{"compound": "amorphous In-Ga-Zn oxide (In:Ga:Zn = 2:1:1)", "system": "O atom (bonded to 1 In and 2 Ga at 1.83 to 2.13 Å), defect-free, quenched sample 3", "method": "LAK on r²SCAN geometries", "remark": "such values missed their lab check; a learned potential made the glass", "C_Q (e²qQ/h) of ¹⁷O [MHz]": 5.16}
{"compound": "Hf(OiPr)4 adsorbed on amorphous SiO2 with 4.1 Si-CH3 per nm²", "system": "intact molecule, surface coverage 0.34 nm^-2", "method": "r²SCAN+rVV10", "remark": "one small patch, and a learned potential made the glass; at best metastable, as a reacted form is lower in r2SCAN+rVV10", "surface deformation energy [eV]": 0.03, "ΔE_def of the adsorbate [eV]": 0.17, "ΔE_int of the deformed adsorbate and slab [eV]": -1.15, "E_ads,nl (nonlocal dispersion part of the adsorption energy) [eV]": -0.80}
{"compound": "reaction dmap* → CH3N(CH2)CH2CH(CH3)O* + H* on Ni(111)", "system": "dmap: 1-dimethylamino-2-propoxide", "method": "RPBE//rev-vdW-DF2", "forward barrier Ea,fwd, referenced to the adsorbed reactant [eV]": 1.08}
{"compound": "near-interfacial oxygen vacancy in the Si₄O₅N₂/Si(001) system", "system": "within a-Si₄O₅N₂, 3.4 Å beyond interface 2, first shell of 2 Si", "method": "DFT-HSE06", "remark": "one site in one model", "net spin moment of the cell at charge 0 [μB]": 0.00, "shortest Si-Si distance across the vacancy in charge state 0 [Å]": 2.61}
{"compound": "indium gallium oxide (amorphous, 1 In per 5 Ga)", "system": "In atom (bonded to 6 O; 3.99 Å from the defect) at interstitial H (charge -1; as a hydroxyl; nearest metals Ga at 2.5 Å, In at 2.5 Å, Ga at 2.5 Å, Ga at 2.8 Å and In at 2.9 Å)", "method": "DFT-r2SCAN", "remark": "such values missed their lab check, which had only other elements; a learned potential made the glass; metals trap two of the electrons, and in HSE06 such forms are almost never as stable as charge +1", "¹¹⁵In C_Q [MHz]": 114, "asymmetry parameter of the nuclear quadrupole interaction": 0.81}
{"compound": "dissociation of adsorbed HCOOH into adsorbed HCOO and H on Ru(0001) at an EtCp precoverage of 1.9 nm⁻²", "system": "A = 1.59 nm²", "method": "harmonic transition-state theory on rev-vdW-DF2", "remark": "this method missed its lab check on clean surfaces' barriers; any barrier to entering the layer is left out", "common logarithm of the reaction probability per surface collision from the gas phase at 300 °C, layer blocking not included": 0.0}
{"compound": "one Mo atom adsorbed on freestanding graphene with an SW defect", "method": "HSE06+rVV10 on r²SCAN+rVV10 geometries", "remark": "not checked against measurements; assumes that the spin changes freely", "Eb for penetration through the sheet, from the landing site [eV]": 3.18}
{"compound": "low-density a-InGaZnO₄ (ρ = 5.53 g/cm³)", "system": "Zn atom (bonded to 4 O; 2.48 Å from the defect) at an O vacancy holding one H (charge +1; as H on metal; the missing O was bonded to 1 Ga and 2 Zn; nearest metals Zn at 2.1 Å, Ga at 2.2 Å, Zn at 2.5 Å, Zn at 3.3 Å and Ga at 3.8 Å)", "method": "DFT-r2SCAN", "remark": "such values missed their lab check; a learned potential made the glass; includes a lasting rearrangement of the glass", "electric quadrupole interaction constant C_Q(⁶⁷Zn) [MHz]": -26.1, "asymmetry parameter of the nuclear quadrupole interaction": 0.51}
{"compound": "CaSi", "space_group": "Cmcm", "system": "stoichiometric composition", "method": "PBEsol + transition-state theory with r²SCAN vibrations", "remark": "the same calculation in r2SCAN missed its lab check on diffusion in compounds; a lower path may exist", "diffusion activation energy Q of Ca along [100] for net transport, not tracer diffusion, at 300 °C [eV]": 2.81, "log₁₀(Da / cm² s⁻¹) for net Ca transport at 100 °C (non-tracer)": -38.8, "log₁₀(Da / cm² s⁻¹) for net Ca transport at 300 °C (non-tracer)": -25.5, "log₁₀(Da / cm² s⁻¹) for net Ca transport at 400 °C (non-tracer)": -21.8}
{"compound": "Na single atom on defective free-standing 1H-WS₂ monolayer with a four-atom vacancy (1 W + 3 neighbouring S) cut from the upper side", "method": "HSE06+rVV10 on r²SCAN+rVV10 geometries", "remark": "the same calculation in r2SCAN+rVV10 missed its lab check", "depth of the deepest binding site below the free-atom energy (positive if bound) [eV]": 2.38, "transition-state energy relative to the isolated atom, for passage through the sheet [eV]": -0.72, "energy of the most strongly bound site measured from the adatom state on the pristine sheet [eV]": -1.42, "ΔETS for passing through the sheet (ref. adatom on pristine sheet) [eV]": 0.24}
{"compound": "hydroxylated m-ZrO₂(1̄11) with 4.5 × 10¹⁴ bridging OH/cm²", "system": "reaction [C2H5O]* + Hf(NMe2)4 → NMe2* + [C2H5O]Hf(NMe2)3 (Hf(NMe2)4 = tetrakis(dimethylamido)hafnium) at a full inhibitor layer of ethanol (bound by EtOH + OH* → C2H5O* + H2O; 4.5 per nm²), supercell area 1.33 nm², p_gas = 10 Pa", "method": "transition-state theory on ωB97M-V//r²SCAN+rVV10", "remark": "not checked against measurements; from a constrained structure, not a true saddle; other bonds change too; with estimated vibrations", "log10(r_net / s⁻¹) per site at 150 °C, competing reactions neglected": -14.1, "log10(r_net / s⁻¹) per site at 250 °C, competing reactions neglected": -12.9, "log10(r_net / s⁻¹) per site at 350 °C, competing reactions neglected": -12.2}
{"compound": "OH-terminated amorphous HfO₂ (6.7 OH nm⁻²)", "system": "reaction O-H* + HfCl4 → O-HfCl3* + HCl at a full inhibitor layer of ethanol (bound by EtOH + OH* → C2H5O* + H2O; 5.9 per nm²), less one molecule per cell,, supercell area 1.19 nm², p_gas = 10 Pa", "method": "transition-state theory on optB88-vdW//r²SCAN+rVV10", "remark": "not checked against measurements; one patch of a glass that a learned potential made; with estimated vibrations", "log10 k_fwd (k_fwd in s⁻¹, adsorbed reactant) at 250 °C": 1.6}
{"compound": "elementary step CH₃C(C)CH* → CH₃CC* + CH* on NiAl(110) with mixed Al/Ni termination", "method": "rev-vdW-DF2", "remark": "not checked against measurements", "reaction energy with each species adsorbed separately [eV]": 0.16}
{"compound": "homogeneous gas-phase protolytic reaction between CrO₂Cl₂ and HCOOH producing CrO₂(HCOO)Cl and HCl", "method": "transition-state theory with Eckart tunneling on PW6B95-D3(BJ)//ωB97X-D3(BJ)", "remark": "the same calculation in ωB97M-V missed its lab check on rates", "log10 k_HPL at 100 °C (k in cm³/molecule/s)": -24.2, "log10 k_HPL at 200 °C (k in cm³/molecule/s)": -22.2, "log10 k_HPL at 300 °C (k in cm³/molecule/s)": -20.8, "log10 k_HPL at 400 °C (k in cm³/molecule/s)": -19.9}
{"compound": "near-interfacial V_O defect with one H atom added, a-Al₂O₃ on a-In₃GaZn₂O₈", "system": "1.3 Å from interface 1 on the amorphous Al₂O₃ side", "method": "TASK", "remark": "one site in one model; the passivant doesn't stay bonded at the defect; includes a wider rearrangement of the stack; its depth differs with its charge; the same calculation in HSE06 missed its lab check", "(+3/+1) charge transition level above the VBM of amorphous In₃GaZn₂O₈ [eV]": 1.98}
{"compound": "pristine RuAl(110)", "system": "C atom (in CH3Zn; bonded to 3 H and Zn) of reacted ZnMe2 (split into CH3Zn (on Ru) and CH3 (on Al and Ru)), areal coverage of 1.00 per square nanometer", "method": "r²SCAN+rVV10", "remark": "other products may be lower", "bond distance R(C–H) [Å]": 1.09, "bond distance R(C–Zn) [Å]": 1.94, "vertical distance above the highest heavy atom of the adsorbate-free surface [Å]": 4.0}
{"compound": "zinc-blende AlAs", "space_group": "F-43m", "system": "Mg on Al's site, charge -1", "method": "DFT-HSE06", "isotropic on-site force constant of Mg [eV/Å²]": 7.2}
{"compound": "β-Si3N4(0001) with 6.0 NH2 and 6.0 NH per nm²", "system": "reaction Mo(CO)6 → Mo(CO)5* + CO (neutral ligand's displacement), 1.50 nm² cell", "method": "r²SCAN+rVV10", "Bader charge of the reacting N atom at the transition state [e]": -1.54, "Bader charge of the reacting Mo atom at the transition state [e]": 1.42, "Bader charge of the reacting C atom at the transition state [e]": 1.13}
{"compound": "step in which adsorbed WOF₄ and adsorbed Zn react to give adsorbed WOF₃ and adsorbed ZnF on W(110)", "method": "harmonic transition-state theory on optB88-vdW//rev-vdW-DF2", "remark": "the same calculation in rev-vdW-DF2 missed its lab check on barriers; only an estimate, as no saddle converged", "log10 of the reverse rate constant in s⁻¹ at 300 °C, per site at unit coverages": 8.2}
{"compound": "the gas-phase oxidative addition Pt(PF3)3 + H2 → PtH2(PF3)3", "method": "transition-state theory with Eckart tunneling on PBE0-D3(BJ)//ωB97X-D3(BJ)", "remark": "the same calculation in ωB97M-V missed its lab check on rates; part of the path wasn't followed, so the barrier may be higher; may be far slower at low pressure", "log10 k_HPL at 100 °C (k in cm³/molecule/s)": -14.1, "log10 k_HPL at 200 °C (k in cm³/molecule/s)": -13.5, "log10 k_HPL at 300 °C (k in cm³/molecule/s)": -13.1, "log10 k_HPL at 400 °C (k in cm³/molecule/s)": -12.8}
{"compound": "aqueous cleavage of the Si-O bond of Si(OH)2-O in the ring Si(OH)2O(SiH2O)2 (a cluster model of strained SiO2) by HF with H3O⁺", "system": "3 more waters included explicitly, 1 mol dm⁻³ etchant with its components already associated, proceeds associatively", "method": "ωB97M-V/SMD//B3LYP-D4", "remark": "this method missed its lab check; the change with temperature is unreliable", "ΔG‡(80 °C, largest rise from reactants or any earlier minimum) [kJ mol⁻¹]": 73.4, "log10 of the Eyring rate constant per bond (s⁻¹) at 80 °C and 1 M preassociated etchant": 2.0}
{"compound": "reactant complex of the gas-phase abstraction Ru(EtCp)(dmpd) + CH3 → Ru(cyclo[C(CHCH3)CHCHCHCH])(dmpd) + CH4", "system": "doublet; dmpd: 2,4-dimethylpentadienyl", "method": "ωB97X-D3(BJ)", "S_rel (298 K, 1 bar, separated reactants as zero) [J/(mol K)]": -107.7, "sum of Hirshfeld charges on the atoms of the first reactant [e]": 0.01, "net spin population on the first reactant fragment": 0.02}
{"compound": "Al segregated at the Σ9 (114)[11̄0] symmetric tilt grain boundary in fcc Cu", "system": "substitutional at the most compressed Cu site, one solute per 1.08 nm²", "method": "DFT-r2SCAN", "remark": "this method missed its lab check", "E_seg vs. substitutional solute in bulk Cu (E_seg < 0: segregation favored) [eV]": 0.03}
{"compound": "adlayer of IrCp on Si-terminated IrSi(011) (axes b < a < c)", "system": "A = 1.57 nm²", "method": "RPBE//rev-vdW-DF2", "remark": "not checked against measurements", "average formation energy per adsorbate at a coverage of 0.6 nm⁻², relative to bulk Ir and gas-phase CH₄ and H₂ [eV]": 5.71, "average formation energy per adsorbate at a coverage of 1.3 nm⁻², relative to bulk Ir and gas-phase CH₄ and H₂ [eV]": 5.76, "average formation energy per adsorbate at a coverage of 1.9 nm⁻², relative to bulk Ir and gas-phase CH₄ and H₂ [eV]": 5.78, "average formation energy per adsorbate at a coverage of 2.5 nm⁻², relative to bulk Ir and gas-phase CH₄ and H₂ [eV]": 5.82, "average formation energy per adsorbate at a coverage of 3.2 nm⁻², relative to bulk Ir and gas-phase CH₄ and H₂ [eV]": 6.43, "average formation energy per adsorbate at a coverage of 3.8 nm⁻², relative to bulk Ir and gas-phase CH₄ and H₂ [eV]": 6.96}